* m-zirconium oxide, complex formed by an oxygen vacancy defect and substitutional fluorine on the oxygen site, charge +1, on the O site with 4 Zr at 2.15 to 2.27 Å and the O site with 3 Zr at 2.05 to 2.16 Å: r2SCAN q_Bader(Zr) for one atom 3.0 Å from the defect center 2.13 e, q_Bader(O) for one atom 3.0 Å from the defect center -1.37 e, q_Bader(O) for one atom 3.2 Å from the defect center -1.30 e, q_Bader(O) for one atom 3.4 Å from the defect center -1.37 e, q_Bader(O) for one atom 3.5 Å from the defect center -1.37 e, q_Bader(Zr) for one atom 3.5 Å from the defect center 2.43 e